First-principles data

PBE0-D3(BJ)//ωB97X-D3(BJ) predicts that the gas-phase dissociative electron attachment e⁻ + MoO2(OiPr) → MoO(OiPr)⁻ + O (remark: not checked against measurements) has a 0 K thermochemical limit for the reaction of 5.37 eV. harmonic transition-state theory on rev-vdW-DF2 gives the reaction CCHCCHCO* → CHCCHC* + CO* on Ni(111) (remark: this method missed its lab check on barriers) a log10 of the forward rate constant in s⁻¹ at 200 °C of 6.9, a log10 of the forward rate constant in s⁻¹ at 300 °C of 8.1, a log10 of the forward rate constant in s⁻¹ at 400 °C of 9.0 and a log10 of the backward rate constant in site⁻¹ s⁻¹ at 300 °C and unit coverages of 0.1. PBE0-D3(BJ)/SMD//B3LYP-D4 predicts that the Si-N bond-breaking reaction in wet etching of silicon nitride by aqueous HF plus H3O⁺ (cluster model Si(NHSiH3)2(OH)-NHSiH3) (extra explicit H2O: 3, etchant: 1 mol/L, preassociated, mechanism: associative) (remark: this method missed its lab check; ωB97M-V's Si-N barriers are far below those from measured etch rates) has a ΔG‡ at 25 °C (maximum rise in G from the reactants or any prior minimum) of 35.9 kJ mol⁻¹ and a log10 of the per-bond transition state theory rate in s⁻¹ at 25 °C with 1 M preformed etchant complex of 6.5. harmonic transition-state theory on optB88-vdW//rev-vdW-DF2 gives the dissociation of adsorbed MoNI into adsorbed MoN and I on Mo/N-terminated β-Mo2N(001) (remark: the same calculation in rev-vdW-DF2 missed its lab check on barriers) a log10 of the forward rate constant in s⁻¹ at 200 °C of 10.0, a log10 of the forward rate constant in s⁻¹ at 300 °C of 10.4, a log10 of the forward rate constant in s⁻¹ at 400 °C of 10.7 and a log10 of the backward rate constant in site⁻¹ s⁻¹ at 300 °C and unit coverages of 11.5. optB88-vdW//rev-vdW-DF2 gives the reaction Ti(N(CH3)2)3* → Ti(N(CH3)2)2* + N(CH3)2* on Al-terminated γ-TiAl(110) (remark: this method puts whole depositions too far uphill) a reaction energy relative to isolated adsorbed species, without coadsorbate interactions of 0.04 eV. DFT (LDA) gives wurtzite GaN alloyed with Y at 16.7% of the cation sites ((0001) thin film, in-plane biaxial strain +3%, one Ga40Y8N48 quasirandom supercell, homogeneous ferroelectric switching along the path through the planar h-BN-like configuration) (remark: not checked against measurements) an energy barrier for polarization reversal of 310.3 meV per formula unit and an energy of the switched state referenced to the as-built state, dopants staying on the same sites of 0.3 meV per formula unit. optB86b-vdW on r²SCAN geometries predicts that a cobalt-for-tungsten substitution in tungsten monocarbide [P-6m2] (chemical potentials bounded by the elemental phases or spontaneous vacancy formation, competing compounds not considered) (remark: not checked against measurements) has an E_sol(Co), W-rich, μ_Co = E_bulk(Co) of 2.69 eV and an E_sol(Co), C-rich, μ_Co = E_bulk(Co) of 2.20 eV. HSE06+rVV10 on r²SCAN+rVV10 geometries gives one Pd atom on free-standing monolayer 1H-MoS2 with three empty S columns about one ring (remark: the same calculation in r2SCAN+rVV10 missed its lab check) an E_bind at the most favourable binding site, free-atom reference, positive when bound of 4.03 eV, a transition-state energy for penetration relative to the free atom of -3.05 eV, an energy of the lowest-energy site referenced to the adatom on the pristine sheet of -1.87 eV and an energy change from an adatom on the pristine sheet to the transition state for crossing the sheet of -0.89 eV. ωB97M-V//ωB97X-D3(BJ) gives the homogeneous gas reaction in which SiCl4 and BH3 swap ligands to yield SiHCl3 and BH2Cl an Eckart tunneling correction factor for the highest transition state at 100 °C of 1, an Eckart tunneling correction factor for the highest transition state at 200 °C of 1, an Eckart tunneling correction factor for the highest transition state at 300 °C of 1 and an Eckart tunneling correction factor for the highest transition state at 400 °C of 1. r²SCAN-D4//ωB97X-D3(BJ) predicts that the gas-phase DEA pathway of BH2(OH) with BH2⁻ as the ionic fragment and OH as the neutral fragment (remark: not checked against measurements; a ground state's spin is unsure) has a 0 K thermochemical limit for the reaction of 5.77 eV. binary-encounter-Bethe (BEB) theory on Hartree-Fock orbitals with an ωB97M-V threshold gives gaseous Mn(O2CH)2 (name: bis(formato)manganese) (remark: not checked against measurements; Hartree-Fock's electronic state may differ from DFT's) a total electron impact ionisation cross-section at 12 eV of 0.206 Å², a total electron impact ionisation cross-section at 15 eV of 0.905 Å², a total electron impact ionisation cross-section at 20 eV of 2.67 Å², a total electron impact ionisation cross-section at 30 eV of 6.21 Å², a total electron impact ionisation cross-section at 50 eV of 9.83 Å² and a total electron impact ionisation cross-section at 70 eV of 11.2 Å². DFT (r2SCAN) gives an O atom (bonded to 1 In, 2 Ga and 1 Zn; to 1 In, 1 Ga and 1 Zn without the defect; 2.51 Å from the defect) at interstitial H (charge -1; as a hydroxyl; nearest metals Zn at 2.5 Å, In at 2.7 Å, In at 2.7 Å, In at 2.9 Å and Ga at 3.1 Å) in amorphous indium gallium zinc oxide with an atomic ratio of In:Ga:Zn = 4:2:3 (remark: such values missed their lab check; a learned potential made the glass; it may ionize in a larger cell; metals trap two of the electrons, and in HSE06 such forms are almost never as stable as charge +1) a ¹⁷O quadrupole coupling constant (C_Q) of 2.10 MHz and an EFG asymmetry parameter η of 0.69. DFT (r2SCAN) predicts that a zirconium interstitial in Zr4Al3 [P6/mmm] (remark: this method missed its lab check on diffusion in compounds; its lowest form is Zr on Al's site plus Al interstitial; a lower path may exist) has a migration barrier in the basal plane of 0.38 eV, a sum of defect formation energy and basal-plane migration barrier, stoichiometric crystal at 300 °C of 5.35 eV, a basal-plane migration barrier relative to the lowest metastable state on the path of 0.16 eV, a migration barrier along c of 0.84 eV, an activation enthalpy for diffusion parallel to c, ΔHf + ΔHm, at stoichiometry and 300 °C of 5.81 eV and a migration barrier along the c axis relative to the lowest metastable state on the path of 0.65 eV. r²SCAN+rVV10 predicts that a free-standing (-201) film of 6 cation layers cut from β (C2/m) Ga2O3 (indexed on a 12.2 × 3.0 × 5.8 Å cell, in-plane lattice relaxed, with areas as cut, bare) (remark: not checked against measurements; the k-mesh can miss a band edge) has an ionisation potential averaged over the two faces of 7.98 eV, an average electron affinity (EA) of the top and bottom surfaces of 5.10 eV and a theoretical bandgap (counting any surface states) of 2.88 eV. binary-encounter-Bethe (BEB) theory on Hartree-Fock orbitals with an ωB97M-V threshold gives gaseous SnHMe2 (name: hydridodimethyltin) (remark: not checked against measurements) a total electron impact ionisation cross-section at 50 eV of 10.6 Å², a total electron impact ionisation cross-section at 70 eV of 10.7 Å², a total electron impact ionisation cross-section at 100 eV of 10.0 Å², a total electron impact ionisation cross-section at 200 eV of 7.56 Å², a total electron impact ionisation cross-section at 500 eV of 4.25 Å² and a total electron impact ionisation cross-section at 1000 eV of 2.53 Å². B2GP-PLYP-D3(BJ)//ωB97X-D3(BJ) gives the gas-phase dissociative ionization e⁻ + RhCp(CO)(PF3) → RhCp(CO) + PF3⁺ + 2 e⁻ (remark: not checked against measurements; a ground state's spin is unsure) a 0 K thermochemical limit for the reaction of 13.89 eV. DFT (r2SCAN) gives an excess nitrogen atom in a-WSi2 (in one cell, at the highest saddle of the easiest endless path, with nearby atoms Si 1.79, Si 1.83, W 2.13, W 2.16 Å away, without zero-point energy) (remark: not checked against measurements; for H in metallic glasses such barriers are mostly above the measured ones; a learned potential made the glass) an Ea,perm (per atom, vs. N2 gas) of 1.22 eV and a diffusion barrier of 2.32 eV. DFT (r2SCAN) predicts that an H atom (neighbours Zn at 1.74 Å (which has 3 O); nearest O at 2.33 and 2.54 Å) with the most spin in its sphere at interstitial H (charge 0; as H on metal; nearest metals Zn at 1.7 Å, In at 2.6 Å, In at 2.8 Å, In at 3.0 Å and Ga at 3.2 Å) in reduced-density amorphous InGaZnO4 (ρ = 4.75 g cm⁻³) (remark: a learned potential made the glass; the structure isn't a minimum in HSE06; this form is never the stable one in HSE06) has a ¹H isotropic hyperfine coupling constant of 1008 MHz, a principal ¹H hyperfine coupling constant of least magnitude of 1005 MHz, a principal ¹H hyperfine coupling constant of intermediate magnitude of 1009 MHz and a principal value of A(¹H) with the largest magnitude of 1011 MHz. ωB97M-V//ωB97X-D3(BJ) predicts that the gas-phase dissociative electron attachment e⁻ + Mo(NtBu)2(NH2)2 → Mo(NtBu)2(NH2)⁻ + NH2 (remark: not checked against measurements) has a 0 K thermochemical limit for the reaction of 2.32 eV. r²SCAN+rVV10 gives a Pca2_1 Hf0.5Zr0.5O2 (111) slab in vacuum (2 cation layers) (polar c axis, alternating Hf and Zr planes, relaxed in-plane lattice parameters, as-cut areas used, clean surfaces labeled by the as-cut polarization) (remark: not checked against measurements; the film left that phase as it relaxed, and what it became depends on the search) an average bond distance in metal layer 1 counting from the positively polarised surface of 2.144 Å and an average bond distance in metal layer 2 counting from the positively polarised surface of 2.131 Å. HSE06 on r²SCAN+rVV10 geometries predicts that polar orthorhombic (Pca21) ZrO2 with Sc on 6.25% of the cation sites and F on 3.12% of the anion sites (stress-free, one SQS (Zr30Sc2O62F2), homogeneous switching, polar layers become spacers and spacers become polar) (remark: not checked against measurements; the band's highest image may be no saddle; may be too low, as this method's own top may lie elsewhere; another path to the same state is lower) has an energy barrier for polarization reversal of 54.3 meV per formula unit. ωB97M-V/SMD//B3LYP-D4 with no outer waters gives the aqueous conversion of [In(NH3)(OH)(H2O)4]²⁺ (octahedral, singlet) to [In(NH3)(OH)(H2O)3]²⁺ (trigonal bipyramidal, singlet) (stoichiometry completed with H₂O(l)) (remark: not checked against measurements) a ΔG° at 25 °C of 22.5 kJ mol⁻¹. HSE06+rVV10 on r²SCAN+rVV10 geometries gives free-standing defect-free graphene with one Ni adatom, at 2% biaxial tensile strain (remark: not checked against measurements) a ΔE‡ for passage through the sheet, relative to the landing site of 7.23 eV. rev-vdW-DF2 on r²SCAN+rVV10 geometries predicts that one Re atom on free-standing graphene with a four-atom hole (one C and its three neighbours) whose 6 rim atoms each carry one H (remark: the same calculation in r2SCAN+rVV10 missed its lab check; a second code binds it more weakly; a lower state that displaces an atom of the sheet isn't counted) has an E_bind at the most favourable binding site, free-atom reference, positive when bound of 2.12 eV.